Computed values

ωB97M-V//ωB97X-D3(BJ) run on bimolecular gas-phase exchange Rh(CH2CHCH2)3 + BCl3 → Rh(CH2CHCH2)2Cl + BCl2CH2CHCH2 (remark: not checked against measurements) finished: enthalpy change at 298 K from the separated reactants to the singlet activated complex of step 1 of 2 = -16.7 kJ/mol
PBE0-D3(BJ)//ωB97X-D3(BJ) run on bimolecular gas-phase exchange TiI4 + Al(C2H5)3 → Ti(C2H5)I3 + Al(C2H5)2I (remark: not checked against measurements) finished: enthalpy change at 298 K from the separated reactants to the singlet activated complex of step 1 of 2 = -21.3 kJ/mol
r2SCAN-D4//ωB97X-D3(BJ) run on reaction in which gaseous Ir(acac)(CO)2 and BH3 swap ligands to produce gaseous IrH(CO)2 and BH2OC(CH3)(CHC(CH3)(O)), acac: acetylacetonate (remark: not checked against measurements) finished: enthalpy change at 298 K from the separated reactants to the singlet activated complex of step 2 of 2 = -45.9 kJ/mol
ωB97M-V//ωB97X-D3(BJ) run on the gas-phase ligand exchange Pt(MeCp)(CH3)3 + AlH3 → PtH(MeCp)(CH3)2 + AlH2(CH3) (remark: not checked against measurements) finished: enthalpy change at 298 K from the separated reactants to the singlet activated complex of step 2 of 2 = -15.5 kJ/mol
PW6B95-D3(BJ)//ωB97X-D3(BJ) run on protolytic elimination of CH3CHCH2 from Rh(CH2CHCH2)(CO)2 + HI to form RhI(CO)2 in the gas phase (remark: the same calculation in ωB97M-V missed its lab check on activation energies) finished: enthalpy change at 298 K from the separated reactants to the singlet activated complex of step 2 of 2 = 25.3 kJ/mol
r2SCAN-D4//ωB97X-D3(BJ) run on the gas-phase ligand exchange MoOCl4 + Al(CH3)3 → MoO(CH3)Cl3 + Al(CH3)2Cl (remark: not checked against measurements) finished: enthalpy change at 298 K from the separated reactants to the singlet activated complex of step 1 of 2 = -40.2 kJ/mol
r2SCAN-D4//ωB97X-D3(BJ) run on bimolecular gas-phase exchange CuCl + AlH(CH3)2 → CuH + Al(CH3)2Cl (remark: not checked against measurements) finished: enthalpy change at 298 K from the separated reactants to the singlet activated complex of step 1 of 2 = -142.5 kJ/mol
PW6B95-D3(BJ)//ωB97X-D3(BJ) run on gas-phase reaction HfCp2Cl2 + HOSiH2OSiH2OH → Hf(OSiH2OSiH2OH)CpCl2 + CpH, path: direct proton transfer from the second OH; second reactant: a molecular model of a pair of neighbouring silanols; surface modeled: silica (remark: not checked against measurements; part of the path wasn't followed, so the barrier may be higher; a far lower saddle may exist) finished: enthalpy change at 298 K from the separated reactants to the singlet activated complex of step 2 of 2 = 19.0 kJ/mol
PBE0-D3(BJ)//ωB97X-D3(BJ) run on gas-phase ligand exchange Cu(acac)2 + AlH(CH3)2 → CuH(acac) + Al(acac)(CH3)2, acac: acetylacetonate (remark: not checked against measurements) finished: transition-state enthalpy at 298 K (relative to the separated reactants, doublet path, step 2 of 2) = -113.7 kJ/mol
r2SCAN-D4//ωB97X-D3(BJ) run on the gas-phase ligand exchange IrF6 + Al(C2H5)3 → Ir(C2H5)F5 + Al(C2H5)2F (remark: not checked against measurements; strong spin-orbit coupling is left out) finished: transition-state enthalpy at 298 K (relative to the separated reactants, quartet path, step 1 of 2) = -206.4 kJ/mol
PW6B95-D3(BJ)//ωB97X-D3(BJ) run on gas-phase reaction SiCl(CH3)3 + Si(NH2)(OSiH3)3 → Si(CH3)3(NH2) + SiCl(OSiH3)3, second reactant: a molecular model of an amino group on oxide; surface modeled: silicon oxynitride (remark: not checked against measurements) finished: enthalpy change at 298 K from the separated reactants to the singlet activated complex of step 2 of 2 = 29.9 kJ/mol
PBE0-D3(BJ)//ωB97X-D3(BJ) (ωB97X-V for some structures) run on bimolecular gas-phase exchange WF6 + Al(CH3)2Cl → WClF5 + Al(CH3)2F (remark: not checked against measurements) finished: enthalpy change at 298 K from the separated reactants to the singlet activated complex of step 2 of 2 = 29.5 kJ/mol